r2SCAN+rVV10 run on K2AuSb (Cmcm) finished: frequency of the highest phonon mode = 191 1/cm, highest long-wavelength LO phonon frequency ωLO = 191 1/cm, DOS-weighted average phonon frequency ωav = 93 1/cm, Debye temperature from the mean lattice vibrational frequency = 178 K, widest gap in the phonon density of states = 0 1/cm, vibrational energy at 0 K = 17.2 meV atom⁻¹
r2SCAN run on 33R-SiC finished: frequency of the highest phonon mode = 978 1/cm, highest long-wavelength LO phonon frequency ωLO = 978 1/cm, DOS-weighted average phonon frequency ωav = 602 1/cm, Debye temperature from the mean lattice vibrational frequency = 1156 K, widest gap in the phonon density of states = 110 1/cm, vibrational energy at 0 K = 112.0 meV atom⁻¹; vs observed: SiC (cubic, F-43m): zone-centre LO phonon 972 cm⁻¹; SiC (phase not stated): Debye temperature 1200 K (298 K)
r2SCAN+U run on NiAsO₄ (I4₁md) finished: frequency of the highest phonon mode = 787 1/cm, highest long-wavelength LO phonon frequency ωLO = 777 1/cm, DOS-weighted average phonon frequency ωav = 426 1/cm, Debye temperature from the mean lattice vibrational frequency = 818 K, widest gap in the phonon density of states = 52 1/cm, vibrational energy at 0 K = 79.3 meV atom⁻¹
r2SCAN run on sternbergite (AgFe₂S₃) finished: frequency of the highest phonon mode = 396 1/cm, highest long-wavelength LO phonon frequency ωLO = 394 1/cm, DOS-weighted average phonon frequency ωav = 204 1/cm, Debye temperature from the mean lattice vibrational frequency = 392 K, widest gap in the phonon density of states = 32 1/cm, vibrational energy at 0 K = 38.0 meV atom⁻¹
r2SCAN+U run on Ca6MnO8 (Fm-3m) finished: frequency of the highest phonon mode = 580 1/cm, highest long-wavelength LO phonon frequency ωLO = 579 1/cm, DOS-weighted average phonon frequency ωav = 325 1/cm, Debye temperature from the mean lattice vibrational frequency = 623 K, widest gap in the phonon density of states = 0 1/cm, vibrational energy at 0 K = 60.4 meV atom⁻¹
r2SCAN run on Cu3Au-type PtCu₃ finished: frequency of the highest phonon mode = 249 1/cm, DOS-weighted average phonon frequency ωav = 157 1/cm, Debye temperature from the mean lattice vibrational frequency = 300 K, widest gap in the phonon density of states = 0 1/cm, vibrational energy at 0 K = 29.1 meV atom⁻¹, specific isochoric heat capacity cv at T = 298 K = 0.245 J g⁻¹ K⁻¹
r2SCAN run on Cu₂WO₄ (P1̄) finished: frequency of the highest phonon mode = 932 1/cm, highest long-wavelength LO phonon frequency ωLO = 932 1/cm, DOS-weighted average phonon frequency ωav = 338 1/cm, Debye temperature from the mean lattice vibrational frequency = 647 K, widest gap in the phonon density of states = 45 1/cm, vibrational energy at 0 K = 62.8 meV atom⁻¹
r2SCAN run on ZnAl₁₀O₁₆ (R3m) finished: frequency of the highest phonon mode = 927 1/cm, highest long-wavelength LO phonon frequency ωLO = 927 1/cm, DOS-weighted average phonon frequency ωav = 487 1/cm, Debye temperature from the mean lattice vibrational frequency = 935 K, widest gap in the phonon density of states = 0 1/cm, vibrational energy at 0 K = 90.7 meV atom⁻¹
r2SCAN run on Ag₂PSe₄ (Cmcm) finished: frequency of the highest phonon mode = 458 1/cm, DOS-weighted average phonon frequency ωav = 138 1/cm, Debye temperature from the mean lattice vibrational frequency = 264 K, widest gap in the phonon density of states = 92 1/cm, vibrational energy at 0 K = 25.6 meV atom⁻¹, specific isochoric heat capacity cv at T = 298 K = 0.293 J g⁻¹ K⁻¹
r2SCAN+rVV10 run on Rb₆HgS₄ (P6₃mc) finished: frequency of the highest phonon mode = 251 1/cm, DOS-weighted average phonon frequency ωav = 109 1/cm, Debye temperature from the mean lattice vibrational frequency = 210 K, widest gap in the phonon density of states = 35 1/cm, vibrational energy at 0 K = 20.3 meV atom⁻¹, specific isochoric heat capacity cv at T = 298 K = 0.316 J g⁻¹ K⁻¹
r2SCAN run on Li2C2 (Immm) finished: frequency of the highest phonon mode = 1936 1/cm, DOS-weighted average phonon frequency ωav = 457 1/cm, Debye temperature from the mean lattice vibrational frequency = 877 K, widest gap in the phonon density of states = 1388 1/cm, vibrational energy at 0 K = 85.0 meV atom⁻¹, specific isochoric heat capacity cv at T = 298 K = 1.96 J g⁻¹ K⁻¹
r2SCAN run on Ag3CuF8 (R-3m) (remark: may be too low, without LO-TO splitting) finished: frequency of the highest phonon mode = 478 1/cm
r2SCAN run on Y(SeO₃)₂ (P2₁/c) (remark: may be too low, without LO-TO splitting) finished: frequency of the highest phonon mode = 845 1/cm
r2SCAN+rVV10 run on Sr₂CaP₄ (Fdd2) finished: frequency of the highest phonon mode = 412 1/cm, highest long-wavelength LO phonon frequency ωLO = 411 1/cm, DOS-weighted average phonon frequency ωav = 195 1/cm, Debye temperature from the mean lattice vibrational frequency = 374 K, widest gap in the phonon density of states = 72 1/cm, vibrational energy at 0 K = 36.3 meV atom⁻¹
r2SCAN run on Sr2PN3 (Cmce) finished: frequency of the highest phonon mode = 1015 1/cm, highest long-wavelength LO phonon frequency ωLO = 1015 1/cm, DOS-weighted average phonon frequency ωav = 398 1/cm, Debye temperature from the mean lattice vibrational frequency = 763 K, widest gap in the phonon density of states = 122 1/cm, vibrational energy at 0 K = 74.0 meV atom⁻¹
r2SCAN+U run on Mg₁₄CoVO₁₆ (Pmmm) finished: frequency of the highest phonon mode = 695 1/cm, highest long-wavelength LO phonon frequency ωLO = 691 1/cm, DOS-weighted average phonon frequency ωav = 390 1/cm, Debye temperature from the mean lattice vibrational frequency = 747 K, widest gap in the phonon density of states = 0 1/cm, vibrational energy at 0 K = 72.4 meV atom⁻¹